{"formula": "BaUI6", "sg": "#9", "xc": "r2SCAN+rVV10", "electron density-of-states effective mass [m_0]": 5.2, "N_c at room temperature [cm^-3]": 3e+20, "energy offset of the next same-spin conduction band [eV]": 0.00, "E_CBM(opposite spin) − E_CBM [eV]": 0.99, "effective hole mass [m_0]": 34, "density-of-states mass m_d* for holes [m_0]": 9.3}